Calculated properties

tantalum adatom layer on the aluminum-terminated Al$_{3}$Ta(110) surface (cell cross-section 1.4 nm^2) was studied in r²SCAN+rVV10//rev-vdW-DF2 (remark: not checked against measurements; the surface itself rearranges), where its mean formation energy per adsorbate (17.9 per nm², against Ta(s)) equals 0.70 eV.
atomic chlorine adsorbed as a layer on W(110) (cell cross-section 1.14 nm^2) was studied in RPBE//rev-vdW-DF2 (remark: at best metastable in rev-vdW-DF2; lies above a mixture of thinner and denser layers in rev-vdW-DF2), where its mean formation energy per adsorbate (13.2 per nm², against Cl2(g)) equals -1.22 eV.
Within optB88-vdW//rev-vdW-DF2, atomic hydrogen adsorbed as a layer on Ir(211) (cell cross-section 1.09 nm^2) is found to have a mean formation energy per adsorbate (16.4 per nm², against H2(g)) of -0.45 eV, a mean formation energy per adsorbate (20.1 per nm², against H2(g)) of -0.42 eV, a mean formation energy per adsorbate (21.9 per nm², against H2(g)) of -0.42 eV and a mean formation energy per adsorbate (23.8 per nm², against H2(g)) of -0.38 eV.
atomic boron adsorbed as a layer on Ni(111) (cell cross-section 0.85 nm^2) was studied in rev-vdW-DF2 (remark: not checked against measurements; the surface itself rearranges; lies above a mixture of thinner and denser layers in rev-vdW-DF2; may be far too high, as forms that rebuild the surface were set aside), where its mean formation energy per adsorbate (9.4 per nm², against BH3(g) and H2(g)) equals -1.35 eV.
Within r²SCAN+rVV10//rev-vdW-DF2, an adlayer of Al(CH3) on Mo(111) (1.2 nm² cell) (remark: not checked against measurements) is found to have a mean formation energy per adsorbate (10.0 per nm², against Al(s), CH4(g) and H2(g)) of -0.82 eV and a mean formation energy per adsorbate (10.8 per nm², against Al(s), CH4(g) and H2(g)) of -0.69 eV.
Within r²SCAN+rVV10//rev-vdW-DF2, atomic nitrogen adsorbed as a layer on Rh(211) (cell cross-section 1.07 nm^2) (remark: the surface itself rearranges; lies above a mixture of thinner and denser layers in rev-vdW-DF2; the slab's lower magnetic state isn't used) is found to have a mean formation energy per adsorbate (11.2 per nm², against N2(g)) of 0.08 eV.
phosphorus adatom layer on the silicon-terminated Mo$_{5}$Si$_{3}$(110) surface (cell cross-section 1.01 nm^2) was studied in RPBE//rev-vdW-DF2 (remark: not checked against measurements), where its mean formation energy per adsorbate (15.9 per nm², against PH3(g) and H2(g)) equals 0.00 eV, its mean formation energy per adsorbate (16.9 per nm², against PH3(g) and H2(g)) equals 0.03 eV and its mean formation energy per adsorbate (17.9 per nm², against PH3(g) and H2(g)) equals 0.09 eV.
hydrogen adatom layer on the silicon-terminated Mo$_{3}$Si(110) surface (cell cross-section 1.35 nm^2) was studied in RPBE//rev-vdW-DF2 (remark: not checked against measurements; lies above a mixture of thinner and denser layers in rev-vdW-DF2), where its mean formation energy per adsorbate (3.0 per nm², against H2(g)) equals 0.05 eV, its mean formation energy per adsorbate (5.9 per nm², against H2(g)) equals 0.02 eV, its mean formation energy per adsorbate (8.9 per nm², against H2(g)) equals 0.03 eV and its mean formation energy per adsorbate (11.8 per nm², against H2(g)) equals 0.01 eV.
adsorbed CH$_{3}$C on the Si/Ti-terminated (0001) surface of Ti$_{5}$Si$_{3}$ (cell cross-section 1.44 nm^2) was studied in RPBE//rev-vdW-DF2 (remark: not checked against measurements; the program warned about an electronic state), where its mean formation energy per adsorbate (0.7 per nm², against CH4(g) and H2(g)) equals 1.53 eV.
a CHC overlayer on the Si-terminated (011) face of PtSi (b < a < c axis setting) (cell cross-section 1.58 nm^2) was studied in r²SCAN+rVV10//rev-vdW-DF2 (remark: not checked against measurements; the surface itself rearranges; at best metastable in rev-vdW-DF2; a forced packing, past saturation), where its mean formation energy per adsorbate (11.4 per nm², against CH4(g) and H2(g)) equals 4.76 eV.
an adlayer of CHC on Al-terminated θ-CuAl2(001) (1.46 nm² cell) was studied in optB88-vdW//rev-vdW-DF2 (remark: not checked against measurements; the surface itself rearranges), where its mean formation energy per adsorbate (2.7 per nm², against CH4(g) and H2(g)) equals 3.21 eV, its mean formation energy per adsorbate (6.2 per nm², against CH4(g) and H2(g)) equals 3.22 eV and its mean formation energy per adsorbate (10.9 per nm², against CH4(g) and H2(g)) equals 3.55 eV.
Within rev-vdW-DF2, adsorbed CN on the Al/Sc-terminated (111) surface of Al$_{3}$Sc (cell cross-section 1.16 nm^2) (remark: not checked against measurements; the surface itself rearranges; may be far too high, as forms that rebuild the surface were set aside) is found to have a mean formation energy per adsorbate (6.9 per nm², against CH4(g), NH3(g) and H2(g)) of 2.10 eV, a mean formation energy per adsorbate (7.7 per nm², against CH4(g), NH3(g) and H2(g)) of 2.16 eV and a mean formation energy per adsorbate (8.6 per nm², against CH4(g), NH3(g) and H2(g)) of 2.24 eV.
adsorbed NH$_{2}$ on the Co/Si-terminated (110) surface of CoSi$_{2}$ (cell cross-section 1.21 nm^2) was studied in optB88-vdW//rev-vdW-DF2 (remark: not checked against measurements; the surface itself rearranges; at best metastable in rev-vdW-DF2; a forced packing, past saturation), where its mean formation energy per adsorbate (14.8 per nm², against NH3(g) and H2(g)) equals -0.01 eV.
Within rev-vdW-DF2, an adlayer of TiCp on N/Ti-terminated TiN(100) (cell cross-section 1.34 nm^2) (remark: not checked against measurements; lies above a mixture of thinner and denser layers in rev-vdW-DF2) is found to have a mean formation energy per adsorbate (1.5 per nm², against Ti(s), CH4(g) and H2(g)) of 4.56 eV.
Within r²SCAN+rVV10//rev-vdW-DF2, an adlayer of Cp on Ni/Si-terminated NiSi(010) (axes b < a < c) (cell cross-section 1.73 nm^2) (remark: not checked against measurements) is found to have a mean formation energy per adsorbate (0.6 per nm², against CH4(g) and H2(g)) of 4.58 eV, a mean formation energy per adsorbate (1.2 per nm², against CH4(g) and H2(g)) of 4.69 eV, a mean formation energy per adsorbate (1.7 per nm², against CH4(g) and H2(g)) of 4.77 eV, a mean formation energy per adsorbate (2.3 per nm², against CH4(g) and H2(g)) of 4.95 eV, a mean formation energy per adsorbate (2.9 per nm², against CH4(g) and H2(g)) of 5.18 eV and a mean formation energy per adsorbate (3.5 per nm², against CH4(g) and H2(g)) of 5.47 eV.
adsorbed NH$_{2}$ on the Hf/N-terminated (100) surface of HfN (cell cross-section 1.03 nm^2) was studied in RPBE//rev-vdW-DF2 (remark: not checked against measurements; the program warned about an electronic state), where its mean formation energy per adsorbate (1.0 per nm², against NH3(g) and H2(g)) equals -0.69 eV, its mean formation energy per adsorbate (7.8 per nm², against NH3(g) and H2(g)) equals -0.84 eV, its mean formation energy per adsorbate (9.7 per nm², against NH3(g) and H2(g)) equals -0.74 eV and its mean formation energy per adsorbate (11.7 per nm², against NH3(g) and H2(g)) equals -0.57 eV.
atomic iodine adsorbed as a layer on Al/Rh-terminated RhAl(110) (cell cross-section 1.01 nm^2) was studied in optB88-vdW//rev-vdW-DF2 (remark: not checked against measurements; at best metastable in rev-vdW-DF2), where its mean formation energy per adsorbate (8.9 per nm², against I2(g)) equals -1.07 eV.
Within RPBE//rev-vdW-DF2, Si-terminated C49-TiSi$_{2}$(021) (unit cell with a < c < b) with an adsorbed layer of OH (cell cross-section 1.36 nm^2) (remark: not checked against measurements) is found to have a mean formation energy per adsorbate (0.7 per nm², against H2O(g) and H2(g)) of -0.90 eV, a mean formation energy per adsorbate (2.2 per nm², against H2O(g) and H2(g)) of -0.86 eV, a mean formation energy per adsorbate (3.7 per nm², against H2O(g) and H2(g)) of -0.82 eV, a mean formation energy per adsorbate (5.9 per nm², against H2O(g) and H2(g)) of -0.77 eV and a mean formation energy per adsorbate (7.4 per nm², against H2O(g) and H2(g)) of -0.75 eV.
a layer of Br* adatoms on Si-terminated HfSi(210) (axis convention b < c < a) (cell cross-section 1.07 nm^2) was studied in r²SCAN+rVV10//rev-vdW-DF2 (remark: not checked against measurements), where its mean formation energy per adsorbate (0.9 per nm², against Br2(g)) equals -2.43 eV, its mean formation energy per adsorbate (1.9 per nm², against Br2(g)) equals -2.41 eV, its mean formation energy per adsorbate (2.8 per nm², against Br2(g)) equals -2.37 eV, its mean formation energy per adsorbate (3.7 per nm², against Br2(g)) equals -2.35 eV, its mean formation energy per adsorbate (5.6 per nm², against Br2(g)) equals -2.21 eV and its mean formation energy per adsorbate (6.5 per nm², against Br2(g)) equals -2.14 eV.
Within RPBE//rev-vdW-DF2, an adsorbed layer of hydrogen atoms on ScSi(010) (Sc/Si-terminated, unit cell with c < a < b) (cell cross-section 1.16 nm^2) (remark: not checked against measurements) is found to have a mean formation energy per adsorbate (13.8 per nm², against H2(g)) of 0.03 eV, a mean formation energy per adsorbate (16.3 per nm², against H2(g)) of 0.12 eV and a mean formation energy per adsorbate (20.6 per nm², against H2(g)) of 0.22 eV.
Within rev-vdW-DF2, an atomic F overlayer on Ni-terminated δ-Ni$_{2}$Si(100), with axes b < a < c (cell cross-section 1.05 nm^2) (remark: not checked against measurements; the surface itself rearranges) is found to have a mean formation energy per adsorbate (5.7 per nm², against F2(g)) of -3.46 eV, a mean formation energy per adsorbate (7.6 per nm², against F2(g)) of -3.44 eV, a mean formation energy per adsorbate (9.6 per nm², against F2(g)) of -3.33 eV and a mean formation energy per adsorbate (11.5 per nm², against F2(g)) of -3.28 eV.
Within RPBE//rev-vdW-DF2, an adlayer of atomic P on Al-terminated RuAl(100) (1.07 nm² cell) (remark: not checked against measurements) is found to have a mean formation energy per adsorbate (0.9 per nm², against PH3(g) and H2(g)) of -1.11 eV, a mean formation energy per adsorbate (3.7 per nm², against PH3(g) and H2(g)) of -0.90 eV, a mean formation energy per adsorbate (5.6 per nm², against PH3(g) and H2(g)) of -0.59 eV, a mean formation energy per adsorbate (9.3 per nm², against PH3(g) and H2(g)) of -0.28 eV, a mean formation energy per adsorbate (11.2 per nm², against PH3(g) and H2(g)) of -0.19 eV and a mean formation energy per adsorbate (13.0 per nm², against PH3(g) and H2(g)) of -0.15 eV.
the NH overlayer on ZrSi$_{2}$(021) (Si termination, c < a < b) (cell cross-section 0.92 nm^2) was studied in RPBE//rev-vdW-DF2 (remark: not checked against measurements), where its mean formation energy per adsorbate (1.1 per nm², against NH3(g) and H2(g)) equals -0.49 eV, its mean formation energy per adsorbate (4.4 per nm², against NH3(g) and H2(g)) equals -0.30 eV and its mean formation energy per adsorbate (6.6 per nm², against NH3(g) and H2(g)) equals -0.24 eV.
Within optB88-vdW//rev-vdW-DF2, adsorbed CH on the Al/Co-terminated (110) surface of CoAl (cell cross-section 0.91 nm^2) (remark: not checked against measurements; the program warned about an electronic state) is found to have a mean formation energy per adsorbate (6.6 per nm², against CH4(g) and H2(g)) of 1.07 eV, a mean formation energy per adsorbate (8.8 per nm², against CH4(g) and H2(g)) of 1.25 eV and a mean formation energy per adsorbate (11.0 per nm², against CH4(g) and H2(g)) of 1.56 eV.
atomic oxygen adsorbed as a layer on Ru(10-15) (cell cross-section 1.35 nm^2) was studied in rev-vdW-DF2 (remark: the surface itself rearranges), where its mean formation energy per adsorbate (21.4 per nm², against O2(g)) equals -1.77 eV.
Within rev-vdW-DF2, an adlayer of atomic Mo on Mo/Si-terminated tetragonal MoSi2(110) (cell cross-section 1.25 nm^2) (remark: not checked against measurements; lies above a mixture of thinner and denser layers in rev-vdW-DF2) is found to have a mean formation energy per adsorbate (3.2 per nm², against Mo(s)) of 1.28 eV, a mean formation energy per adsorbate (5.6 per nm², against Mo(s)) of 1.18 eV, a mean formation energy per adsorbate (7.2 per nm², against Mo(s)) of 1.06 eV, a mean formation energy per adsorbate (8.8 per nm², against Mo(s)) of 1.02 eV, a mean formation energy per adsorbate (11.2 per nm², against Mo(s)) of 0.88 eV and a mean formation energy per adsorbate (12.8 per nm², against Mo(s)) of 0.81 eV.
NH$_{2}$-covered Si-terminated tetragonal WSi$_{2}$(112) (cell cross-section 1.24 nm^2) was studied in optB88-vdW//rev-vdW-DF2 (remark: not checked against measurements; the surface itself rearranges), where its mean formation energy per adsorbate (13.7 per nm², against NH3(g) and H2(g)) equals -0.56 eV and its mean formation energy per adsorbate (16.1 per nm², against NH3(g) and H2(g)) equals -0.32 eV.
an adsorbed CH$_{3}$O layer on the Si-terminated (210) surface of TiSi (lattice constants b < c < a) (cell cross-section 0.97 nm^2) was studied in r²SCAN+rVV10//rev-vdW-DF2 (remark: not checked against measurements), where its mean formation energy per adsorbate (1.0 per nm², against CH4(g), H2O(g) and H2(g)) equals -0.02 eV, its mean formation energy per adsorbate (2.1 per nm², against CH4(g), H2O(g) and H2(g)) equals -0.03 eV, its mean formation energy per adsorbate (3.1 per nm², against CH4(g), H2O(g) and H2(g)) equals 0.00 eV, its mean formation energy per adsorbate (4.1 per nm², against CH4(g), H2O(g) and H2(g)) equals 0.01 eV, its mean formation energy per adsorbate (6.2 per nm², against CH4(g), H2O(g) and H2(g)) equals 0.07 eV and its mean formation energy per adsorbate (8.2 per nm², against CH4(g), H2O(g) and H2(g)) equals 0.19 eV.
atomic Co on the Co/Si-terminated CoSi(100) surface (cell cross-section 1.17 nm^2) was studied in rev-vdW-DF2 (remark: not checked against measurements; the surface itself rearranges; lies above a mixture of thinner and denser layers in rev-vdW-DF2), where its mean formation energy per adsorbate (5.1 per nm², against Co(s)) equals 0.74 eV, its mean formation energy per adsorbate (7.7 per nm², against Co(s)) equals 0.69 eV and its mean formation energy per adsorbate (10.2 per nm², against Co(s)) equals 0.62 eV.
an adlayer of Cp on Si-terminated TaSi2(10-12) (1.53 nm² cell) was studied in r²SCAN+rVV10//rev-vdW-DF2 (remark: not checked against measurements), where its mean formation energy per adsorbate (4.6 per nm², against CH4(g) and H2(g)) equals 6.42 eV, its mean formation energy per adsorbate (5.2 per nm², against CH4(g) and H2(g)) equals 6.60 eV and its mean formation energy per adsorbate (5.9 per nm², against CH4(g) and H2(g)) equals 6.80 eV.
CH adlayer on Si-terminated NiSi$_{2}$(111) (cell cross-section 1.15 nm^2) was studied in r²SCAN+rVV10//rev-vdW-DF2 (remark: not checked against measurements; the surface itself rearranges; may be far too high, as forms that rebuild the surface were set aside), where its mean formation energy per adsorbate (7.8 per nm², against CH4(g) and H2(g)) equals 1.76 eV.
Within rev-vdW-DF2, MnP-type RhSi(011) (axes b < a < c), Si-terminated, with an atomic H adlayer (cell cross-section 1.58 nm^2) (remark: not checked against measurements; at best metastable in rev-vdW-DF2) is found to have a mean formation energy per adsorbate (20.2 per nm², against H2(g)) of -0.08 eV.